{"formula": "hydroxylated bixbyite In2O3(111), with 3.4 bridging OH per nm²", "case": "C atom (in C9H21O3Ti; bonded to 3 H and C; one of 6 alike) of the adsorbed product of the step O-H* + Ti(OiPr)4 → O-Ti(OiPr)3* + iPrOH, coverage 0.56 per nm²", "xc": "HSE06 ΔSCF on r²SCAN+rVV10 geometries", "remark": "its lab check passed, but had no case like this; the product may have lower forms", "core-level C 1s binding energy (from the vacuum level of the adsorbate-free surface, calibrated to one measured line) [eV]": 289.42}
{"formula": "a-SiO2 slab carrying 1.4 free OH per nm² of surface", "case": "etch step (*O)3Si(OH) + H2O(g) → (*O)2Si(OH)2 + *OH (H2O breaking the Si-O back bond, with a neighbouring group of the surface as the proton's relay), Si site, reactant r(Si-O) = 1.62, 1.64, 1.64, 1.66 Å, rupture of the 1.64 Å bond, A_cell = 1.45 nm²", "xc": "r²SCAN+rVV10", "remark": "one patch of a glass that a learned potential made; one site of one small amorphous model; other bonds change too; the surface is metastable, as it has a lower form", "length of the new Si-O bond in the product [Å]": 1.63, "length of the new O-H bond in the product (shorter of two) [Å]": 0.96, "length of the new O-H bond in the product (longer of two) [Å]": 0.97}
{"formula": "O interstitial (O_i) near the interface, m-HfO2(001) on a-SiO2", "case": "5.5 Å from interface 1 in a-SiO2, bonded to 1 O for q = +2 and to 2 Si for q = -2", "xc": "DFT-HSE06", "remark": "one site in one model; the defect moves or rebonds away from this site", "net spin moment (charge state 0) [μB]": 0.00, "length of the O atom's shortest bond, to Si (charge state 0) [Å]": 1.597, "intrinsic atomic orbital (IAO) charge of the O atom (charge state 0) [e]": -0.91}
{"formula": "amorphous indium zinc oxide with an atomic In:Zn ratio of 1:5", "case": "O atom (bonded to 1 In and 3 Zn; 3.30 Å from the defect) at an O vacancy holding one H (charge -1; as H on metal; the missing O was bonded to 2 In and 1 Zn; nearest metals In at 1.7 Å, Zn at 1.8 Å, In at 2.6 Å, Zn at 2.8 Å and In at 3.0 Å)", "xc": "DFT-r2SCAN", "remark": "such values missed their lab check; a learned potential made the glass; it may ionize in a larger cell; metals trap two of the electrons, and in HSE06 such forms are almost never as stable as charge +1", "quadrupole coupling C_Q of ¹⁷O [MHz]": 2.72, "field-gradient asymmetry η": 0.21}
{"formula": "Ru(0001) slab with H adatoms in threefold fcc sites at full monolayer coverage", "case": "N atom (in C16H40N4Ta, which has no bond to the surface; bonded to C and Ta) of reacted Ta(NtBu)(NEt2)3 (turned into C16H40N4Ta (with H from the slab, with no bond to the surface)), coverage 0.63 × 10¹⁴ cm⁻²", "xc": "RPBE ΔSCF on r²SCAN+rVV10 geometries", "remark": "not checked against measurements; other products may be lower; the hole is probably overscreened in this small cell; a charge-transfer final state, so the main line may lie higher", "core-level N 1s binding-energy shift (relative to N bonded to C and Ta in gaseous Ta(NtBu)(NEt2)3, after adding the adsorbate-free surface's work function) [eV]": 1.31}
{"formula": "single Co adatom on Cu(111) with 0.25 ML Mn substituted into the top layer", "xc": "transition-state theory on RPBE with PBEsol's prefactor", "remark": "not checked against measurements; the added element's arrangement is assumed; only a scale, as the barrier is under 3 kT", "rate per path of hopping in the easiest direction (25 °C) [s⁻¹]": 3.5e+11, "rate per path of hopping in the easiest direction (100 °C) [s⁻¹]": 5.5e+11, "rate per path of hopping in the easiest direction (250 °C) [s⁻¹]": 9.1e+11, "rate per path of hopping in the easiest direction (400 °C) [s⁻¹]": 1.2e+12}
{"formula": "Pca2₁ Hf0.5Zr0.5O2 with 6.25% Ce on the cation sites", "case": "uniform switching through the tetragonal structure, (001) film, ε_biax = +3%, one quasirandom Hf15Zr15Ce2O64 cell", "xc": "HSE06 on r²SCAN+rVV10 geometries", "remark": "not checked against measurements; the path passes a structure below both polar states; the tetragonal structure is no minimum here, so the path may pass by others", "switching barrier [meV per formula unit]": 29.1}
{"formula": "RuCp2 on bare GaSb(110)", "case": "adsorbed without dissociation, 0.63/nm²", "xc": "r²SCAN+rVV10", "deformation energy of the surface [eV]": 0.05, "deformation energy of the adsorbate [eV]": 0.02, "interaction energy of the deformed adsorbate and surface [eV]": -0.74, "nonlocal dispersion term of the adsorption energy [eV]": -0.45}
{"formula": "amorphous gallium zinc oxide with an atomic Ga:Zn ratio of 1:5", "case": "Zn atom (bonded to 4 O; 2.56 Å from the defect) at interstitial H (charge -1; as a hydroxyl; nearest metals Zn at 2.4 Å, Zn at 2.6 Å, Zn at 2.7 Å, Zn at 2.7 Å and Zn at 2.7 Å)", "xc": "DFT-r2SCAN", "remark": "such values missed their lab check; a learned potential made the glass; metals trap two of the electrons, and in HSE06 such forms are almost never as stable as charge +1; includes a lasting rearrangement of the glass", "quadrupole coupling C_Q of ⁶⁷Zn [MHz]": 21.9, "field-gradient asymmetry η": 0.79}
{"formula": "first transition state in the aqueous cleavage of the Si-H bond of SiH(OH)2-H by HF", "case": "3 further explicit waters, etchant at 1 mol/L, associative path; at this point: Si-F forms and 2 H transfers", "xc": "B3LYP-D4/C-PCM", "Si-H distance (bond to the leaving group) [Å]": 1.482, "magnitude of the imaginary frequency [cm-1]": 477, "Si-F distance (forming bond) [Å]": 1.915, "angle between the forming bond and the bond to the leaving group [degrees]": 84}
{"formula": "the reaction Al(CH3)3* → Al(CH3)2* + CH3* on Al/Ir-terminated IrAl(110) precovered with 2.9 PF3 per nm²", "case": "1.02 nm² cell", "xc": "optB88-vdW//rev-vdW-DF2", "remark": "the same calculation in rev-vdW-DF2 missed its lab check on clean surfaces' barriers; a bond is so stretched that an adsorbate may be little more than its pieces; no saddle, as the path falls straight to the products", "energy of the proposed path's top above the separately adsorbed products [eV]": 0.69}
{"formula": "Si(111), with one OH on each top Si atom", "case": "ordered monolayer of the aminosilane C12H29NSi (O-H* + R-SiMe2(NMe2) → O-SiMe2R* + HNMe2, R = octyl), grafting density 3.13 molecules/nm², 2 per simulation cell", "xc": "rev-vdW-DF2", "remark": "this kind of calculation missed its lab check; includes a rearrangement of the surface", "monolayer thickness (from the uncoated surface's top atom to the molecules', not counting H) [Å]": 9.7}